Simulation summary

formula  symmetry  method  result
Y3Pt2Zn9  Immm  r²SCAN  mean atoms-in-molecules (AIM) charge on Y 1.69 e; mean atoms-in-molecules (AIM) charge on Pt -1.37 e; mean atoms-in-molecules (AIM) charge on Zn -0.26 e
tetragonal RbCmS4  P4/nbm, No. 125  r2SCAN+rVV10  mean atoms-in-molecules (AIM) charge on Rb 0.82 e; average Bader charge of Cm 1.82 e; mean atoms-in-molecules (AIM) charge on S -0.66 e
hexagonal Yb2Ni12P7  P-6, No. 174  r²SCAN  mean atoms-in-molecules (AIM) charge on Yb 1.46 e; mean atoms-in-molecules (AIM) charge on Ni 0.12 e; mean atoms-in-molecules (AIM) charge on P -0.62 e
tetragonal BaCuSe2  P4/nmm, No. 129  r2SCAN+rVV10  mean atoms-in-molecules (AIM) charge on Ba 1.45 e; mean atoms-in-molecules (AIM) charge on Cu 0.42 e; mean atoms-in-molecules (AIM) charge on Se -0.93 e
tetragonal Pd9AuIn2  P4/mmm, No. 123  r²SCAN  mean atoms-in-molecules (AIM) charge on Pd -0.17 e; mean atoms-in-molecules (AIM) charge on Au -0.16 e; mean atoms-in-molecules (AIM) charge on In 0.86 e
NbNiSe2  P21/c  r2SCAN+rVV10  mean atoms-in-molecules (AIM) charge on Ni 0.01 e; mean atoms-in-molecules (AIM) charge on Nb 1.35 e; mean atoms-in-molecules (AIM) charge on Se -0.68 e
tetragonal IrPdIn2  P4/mmm, No. 123  r²SCAN  mean atoms-in-molecules (AIM) charge on Ir -0.95 e; mean atoms-in-molecules (AIM) charge on Pd -0.56 e; mean atoms-in-molecules (AIM) charge on In 0.75 e
monoclinic Rb2LaYS4  P2/m, No. 10  r2SCAN+rVV10  mean atoms-in-molecules (AIM) charge on Rb 0.80 e; mean atoms-in-molecules (AIM) charge on La 1.92 e; mean atoms-in-molecules (AIM) charge on Y 2.05 e; mean atoms-in-molecules (AIM) charge on S -1.39 e
tetragonal CaZnGe2N4  I-4, No. 82  r²SCAN  mean atoms-in-molecules (AIM) charge on Ca 1.49 e; mean atoms-in-molecules (AIM) charge on Zn 1.09 e; mean atoms-in-molecules (AIM) charge on Ge 2.04 e; mean atoms-in-molecules (AIM) charge on N -1.66 e
orthorhombic La4Rh2Ir  Fdd2, No. 43  r²SCAN  mean atoms-in-molecules (AIM) charge on La 1.25 e; mean atoms-in-molecules (AIM) charge on Rh -1.64 e; mean atoms-in-molecules (AIM) charge on Ir -1.71 e
Ca6Pt5  Immm  r²SCAN  mean atoms-in-molecules (AIM) charge on Ca 1.35 e; mean atoms-in-molecules (AIM) charge on Pt -1.62 e
orthorhombic Zr3Zn3Al2  Cmcm, No. 63  r²SCAN  mean atoms-in-molecules (AIM) charge on Zr 1.29 e; mean atoms-in-molecules (AIM) charge on Zn -1.60 e; mean atoms-in-molecules (AIM) charge on Al 0.46 e
triclinic Pt2Au13  P-1, No. 2  r²SCAN  mean atoms-in-molecules (AIM) charge on Pt -0.10 e; mean atoms-in-molecules (AIM) charge on Au 0.02 e
orthorhombic Y2Ga2Sn  Cmmm, No. 65  r²SCAN  mean atoms-in-molecules (AIM) charge on Y 1.56 e; mean atoms-in-molecules (AIM) charge on Ga -1.00 e; mean atoms-in-molecules (AIM) charge on Sn -1.13 e
Ba3CrSn2O9  C2/m  r2SCAN+U  mean atoms-in-molecules (AIM) charge on Ba 1.58 e; mean atoms-in-molecules (AIM) charge on Cr 2.10 e; mean atoms-in-molecules (AIM) charge on Sn 2.57 e; mean atoms-in-molecules (AIM) charge on O -1.33 e
triclinic C12H14N2O4Zn  P-1, No. 2  r2SCAN+rVV10  mean atoms-in-molecules (AIM) charge on N -0.65 e; mean atoms-in-molecules (AIM) charge on H 0.09 e; mean atoms-in-molecules (AIM) charge on Zn 1.37 e; mean atoms-in-molecules (AIM) charge on C 0.30 e; mean atoms-in-molecules (AIM) charge on O -1.23 e